Within r²SCAN, TaV2 (space group Cmmm) (uniaxially strained by +0.8% along [100]) is found to have an a-axis length of 4.437 Å, a b-axis lattice constant of 13.06 Å, a c-axis lattice parameter of 3.109 Å, a ρ_calc of 10.43 g cm⁻³, a mean nearest-neighbor separation of 2.611 Å and a shortest Ta–X distance (X in the first shell) of 2.667 Å.
C8H12S4 (space group P-1) (at 1.5 GPa) was studied in DD-RSH-CAM, where its calculated band-gap energy equals 3.9 eV.
Within GGA-PBEsol, GeSi5C6 (space group P-4m2) is found to have an atomic volume of 11 A^3/atom.
cubic perovskite PbSnO3 was studied in LDA, where its electron band mass equals 0.23 m0.
C10H3Br2Cl2IN2 (space group P1) (under 1 GPa pressure) was studied in r2SCAN+rVV10 (remark: doubtful), where its electron band mass equals 3.21 m0.
VPbO2 (space group R-3m) was studied in GGA-PBEsol, where its atomic volume equals 14 A^3/atom.
Within r²SCAN, NaLi2MoO4 (space group I-42m) is found to have a largest local spin magnetic moment μ_spin of 0.737 μB and a 50th-percentile optical transition energy of 7.403 eV.
Sr2Co3O3S2 (space group Pbam) (at the lattice parameters of Sr2Fe3O3S2) was studied in GGA-PBEsol, where its near-Fermi-level density of states (DOS, window half-width ≈ 0.4 eV) equals 0.847 states/eV per atom, its near-EF spin polarization equals -49.46 % and its largest local spin magnetic moment μ_spin equals 2.143 μB.